DFT results

Pd3Mn on a-HfO2 | r2SCAN with HSE06 band edges (remark: a learned potential made the glass; doubtful) | hole barrier 3.224 eV
Tl3W on amorphous Al2O3 | r2SCAN with HSE06 band edges (remark: a learned potential made the glass; doubtful) | hole barrier 4.347 eV
largely disordered Tl on a-Al2O3, interfacial oxygen 7 nm⁻² | r2SCAN with HSE06 band edges (remark: a learned potential made the glass; doubtful) | hole barrier 3.187 eV
crystalline MoTa on amorphous ZrO2 with 7 O/nm² between them | r2SCAN with HSE06 band edges (remark: a learned potential made the glass; doubtful) | hole barrier 3.649 eV
GaN–a-La0.6Be0.4O1.3 interface | r2SCAN with hybrid band edges (remark: a learned potential made the glass) | hole barrier 0.847 eV
crystalline Zr3NbN4 on amorphous HfO2 | r2SCAN with HSE06 band edges (remark: a learned potential made the glass; doubtful) | hole barrier 4.505 eV
crystalline TiW on amorphous HfSiO4 with 2 O/nm² between them | r2SCAN with HSE06 band edges (remark: a learned potential made the glass; doubtful) | hole barrier 4.336 eV
monolayer PbI2 on Mo(110) | r2SCAN+rVV10 with HSE06 band edges (remark: the sheet didn't stay whole; this method failed a lab check: a barrier's change between two contacts, against spectra) | hole barrier 1.657 eV
largely disordered Sr3Ti on amorphous HfO2 | r2SCAN with HSE06 band edges (remark: a learned potential made the glass; doubtful) | hole barrier 4.627 eV
4H-SiC–a-Hf0.6Ge0.4O2 interface | r2SCAN with hybrid band edges (remark: a learned potential made the glass) | hole barrier 2.455 eV
amorphous SiTiO4 on 4H-SiC | r2SCAN with hybrid band edges (remark: a learned potential made the glass) | hole barrier 2.655 eV
4H-SiC–a-Ba0.6Si0.4O1.4 interface | r2SCAN with hybrid band edges (remark: a learned potential made the glass) | hole barrier 2.07 eV